Simulation summary

At the HSE06 hybrid DFT level, MgTaPd6 (P4/mmm) shows a density of states within about 0.4 eV of the Fermi level of 0.278 states/eV per atom. At the r2SCAN meta-GGA level, TaRhNiZn (I-4m2) (remark: doubtful: the average over energy may be far from the value at the Fermi level itself, and can even change the other way) shows a density of states within about 0.4 eV of the Fermi level of 0.564 states/eV per atom.